Calculated properties

DFT (PBEsol) gives the band of the bend of OH bonded to Hf (2 modes per cell) at the reacting site before the step Hf-O-H* + Zr(NMe2)4 → Hf-O-Zr(NMe2)3* + HNMe2 (earlier: HfCl4 binds at O-H and loses Cl as HCl, then H2O replaces the grafted group's Cl with OH, releasing HCl (three times)) on α-cristobalite SiO2(101) with 4.9 single silanols per nm² (1.6 nm² cell) (remark: not checked against measurements; less sure, as it couples to atoms that were held) an infrared band strength per cell for out-of-plane polarisation of 3.7 km/mol.

r²SCAN+rVV10 gives the band of the bend of SiH bonded to three Si (mixed with the wag of NH2 bonded to Si; 2 modes per cell) at the reacting site after the step N-H* + SiMe3(NMe2) → N-SiMe3* + HNMe2 on (NH₂ + H)/Si(100)-(2×1) with one pair on every dimer and all pairs oriented alike along the row (slab model with a cell area of 1.2 nm²) (remark: not checked against measurements; the product may have lower forms) an infrared band strength per cell for out-of-plane polarisation of 6.7 km/mol.